Crystal  Space group  measured  Functional  Result
DyO₁₂V₈  C2/c, No. 15  -  r²SCAN+U  density 5.32 g cm⁻³; energy above the lowest-energy combination of other phases 68 meV atom⁻¹
Ge₂S₅Tl₂  C2/c, No. 15  Ge2S5Tl2 (monoclinic): density 4.96 g/cm³ (directly measured density)  r2SCAN  density 4.83 g cm⁻³; energy above the lowest-energy combination of other phases -23 meV atom⁻¹; E_coh 3.46 eV/atom
O₆SiSn₂  Pnma, No. 62  -  r²SCAN+rVV10  density 5.73 g cm⁻³; energy above the lowest-energy combination of other phases 232 meV atom⁻¹; E_coh 5.29 eV/atom
BW  I4₁/amd, No. 141  BW (tetragonal, I41/amd): density 15.73 g/cm³, cohesive energy 7.73 eV per atom (atomization energy from thermochemical data at 298 K)  r2SCAN  density 11.10 g cm⁻³; E_coh 6.24 eV/atom; D(EF) 0.47 per eV per atom
Al₂O₅Sn  P2₁/c, No. 14  -  r²SCAN+rVV10  density 5.40 g cm⁻³; energy above the lowest-energy combination of other phases 32 meV atom⁻¹; E_coh 5.96 eV/atom
wurtzite MgO  P6₃mc, No. 186  MgO (Fm-3m): density 3.579 g/cm³ (single crystal, 298 K), cohesive energy 1000 kJ/mol (not a direct heat of vaporisation)  r²SCAN+rVV10  density 2.86 g cm⁻³; E_coh 5.22 eV/atom
GeS3  P-3m1  GeS3 (amorphous): density 2.5 g/cm³  r²SCAN+rVV10  density 3.24 g cm⁻³; energy above the lowest-energy combination of other phases 148 meV atom⁻¹; E_coh 3.47 eV/atom; D(EF) 0.16 per eV per atom
BeMo₂O₄  Fd3̄m, No. 227  -  r²SCAN+U  density 5.82 g cm⁻³
CsBiMn4Te3  Amm2  -  r²SCAN+rVV10  density 5.03 g cm⁻³; energy above the lowest-energy combination of other phases 36 meV atom⁻¹; E_coh 3.32 eV/atom
Al₉Ga₆RuSc₁₆  I4/mmm, No. 139  -  r2SCAN  density 4.10 g cm⁻³; energy above the lowest-energy combination of other phases 52 meV atom⁻¹; E_coh 4.30 eV/atom; D(EF) 0.41 per eV per atom
Zr2S5  R-3m  Zr2S5 (phase not stated): density 4.1 g/cm³  r²SCAN+rVV10  density 3.43 g cm⁻³; energy above the lowest-energy combination of other phases 110 meV atom⁻¹; E_coh 5.39 eV/atom; D(EF) 0.11 per eV per atom
B₆Mn₂₂Ru  Cm, No. 8  -  r2SCAN  density 6.96 g cm⁻³; energy above the lowest-energy combination of other phases 53 meV atom⁻¹; E_coh 4.11 eV/atom; D(EF) 0.44 per eV per atom